We ran r²SCAN molecular dynamics on the recoil ejection of Al from the surface of AlN(10-10), with one OH on each top Al and one H on each top N (kick along the outward normal to the Al atom, which has 4 Al-N bonds to the surface and lies 3.09 Å below the highest atom, 0.93 nm² cell at 0 K, one trajectory after a recoil of 24.74 eV) and found that its magnetic moment within the Al's atomic spheres (at 97.39 fs) is 0.08 μB and its magnetic moment within the Al's atomic spheres (at 113.34 fs) is 0.07 μB.